At the HSE06 level, a pair made of H at an interstitial site and an Al vacancy in θ-Al2O3 (space group C2/m) (minimum-energy configuration at every charge state) (remark: the supercell may bias an open shell's anisotropy; not checked against measurements) shows a defect level E(-1/-2) − Ev, hydrostatic strain with ΔV/V₀ = -1.5% of 1.891 eV, a defect level E(-1/-2) − Ev, hydrostatic strain with ΔV/V₀ = +1.5% of 1.854 eV, a CTL (-1/-2) referenced to the valence band edge, -2% in-plane biaxial strain on (001) of 1.757 eV, a CTL (-1/-2) referenced to the valence band edge, +2% in-plane biaxial strain on (001) of 1.902 eV, a defect level E(-1/-2) − Ev, uniaxially stressed along [100] to -1% strain of 1.923 eV and a defect level E(-1/-2) − Ev, uniaxially stressed along [100] to +1% strain of 1.818 eV.
At the B3LYP-D4/C-PCM level, the intermediate in the aqueous cleavage of the Si-C bond of Si(OH)3-C2H5 (a cluster model of a low-k film, as made or after a plasma) by HF (3 further explicit waters, etchant at 1 mol/L, associative path; at this point: adduct) shows a Si–C_LG distance (LG: leaving group) of 1.884 Å, an internuclear separation R(Si–F) of the new bond of 1.787 Å and a bond angle between the newly attached and departing groups of 91 °.
According to ωB97M-V/SMD//B3LYP-D4 with 12 explicit outer waters, the reaction [Ge(OH)5]⁻ + C2H2O4 ⇌ [Ge(C2O4)(OH)3(H2O)]⁻ + H2O in aqueous solution (ligand, in any protonation state: oxalate) (remark: not checked against measurements, and ωB97M-V/SMD's mean absolute error on binding constants is 1.8 log units) has a decadic logarithm of Keq at 25 °C of 11.4 and a standard reaction Gibbs energy at 25 °C of -65.0 kJ mol⁻¹.
According to r²SCAN-D4//ωB97X-D3(BJ), gaseous Zn(GeH3)Cl (name: chloro(germyl)zinc) (remark: not checked against measurements) has a vertical ionization potential of 10.25 eV, an adiabatic ionization potential of 9.67 eV, an adiabatic electron affinity of 0.80 eV and a vertical detachment energy of the anion of 1.81 eV.
At the r²SCAN+rVV10 level, a single Mo adatom on 3% biaxially tensile-strained W(110) (remark: not checked against measurements) shows an activation energy for adatom hopping along the easiest direction of 0.852 eV.
At the PBEsol level, monoclinic (P21/c) HfO2 with Sc on 6.25% of the cation sites and compensating vacancies on 1.56% of the O sites (clamped to the polar phase's (111) plane at -2% biaxial strain, in its own lowest orientation, one quasi-random Hf30Sc2O63 cell) (remark: not checked against measurements; the monoclinic phase is strongly distorted) shows a pseudocubic lattice parameter, shortest axis of 5.024 Å, an intermediate edge length of the pseudocubic cell of 5.134 Å and a longest pseudocubic lattice parameter of 5.323 Å.
According to HSE06, Se vacancy filled by O2 in a freestanding 2H-MoSe2 monolayer (remark: such sites, shapes and spins missed their lab check) has an overall spin moment when the charge is +1 of 1 Bohr magnetons, an overall spin moment when the charge is 0 of 0.0 Bohr magnetons and an overall spin moment when the charge is -1 of 1 Bohr magnetons.
At the r²SCAN with half a core hole level, an O atom (neighbours In at 2.01 Å (which has 5 O), In at 2.08 Å (6 O), In at 2.16 Å (5 O); 2.69 Å from the defect) at an O vacancy (charge +2; the missing O was bonded to 2 In and 2 Zn; nearest metals Zn at 2.2 Å, In at 2.4 Å, In at 2.5 Å, Zn at 2.7 Å and Ga at 3.4 Å) in amorphous 3:1:1 indium-gallium-zinc oxide (remark: such values missed their lab check; a learned potential made the glass) shows an O K-edge absorption onset shift relative to the same atom without the defect of -0.34 eV and a centre-of-gravity shift of the O K-edge absorption spectrum with respect to the same atom in the defect-free cell of -0.08 eV.
According to HISS, O-site vacancy in a low-density amorphous InGaZnO4 model (4.75 g/cm³) (simulation cell of 168 atoms, sample ID 6) (remark: a learned potential made the glass; not checked against measurements) has an EC − ε(+2/0) with each charge state at its lowest-energy site of 0.30 eV.
At the PBE0-D4//rev-vdW-DF2 level, solid Ru(C5Me5)(CO)2Cl (molecular solid, P21/c, 4 f.u. per primitive cell) (remark: the same calculation in rev-vdW-DF2 missed its lab check on differences between like compounds) shows a static-lattice sublimation energy of 104.7 kJ mol⁻¹, a Δ_subH at 298 K (approximated by static Δ_subE − 2RT) of 99.7 kJ mol⁻¹ and a D4 dispersion correction to the static sublimation energy of 91.0 kJ mol⁻¹.
At the r²SCAN level, an As dangling bond (backed by one Al, one Ga and one In) with added F near the interface of Al2O3 on As-terminated In0.5Ga0.5As(001) (top interface Al2O3/In0.5Ga0.5As(001) with As termination, no. 1, 1.1 Å on the In0.5Ga0.5As side) (remark: one site in one model; one charge is only metastable; a lower structure may be missing; the passivant doesn't stay bonded at the defect; the defect moves or rebonds away from this site; the same calculation in HSE06 missed its lab check) shows a (0/-1) charge transition level above the VBM of In0.5Ga0.5As of 0.51 eV and a (-1/-2) charge transition level above the VBM of In0.5Ga0.5As of 0.84 eV.
According to transition-state theory on r²SCAN+rVV10, the reaction Si-OH + HF → Si-F + H2O of one molecule with one Si-OH bond in amorphous SiO2 with one OH group to six Si (modelled as Si36O75H6) (at one 1.61 Å bond picked as typical, with the attacked Si bonded to 4 O, and the leaving O to 1 H and 1 Si at an angle of 119° to the bond) (remark: not checked against measurements; the glass is a bond-switching model; a higher saddle may lie on the way; no tunnelling or back reaction) has a log10(A/s⁻¹) at 900 °C (ZPE term included in A) of 11.8.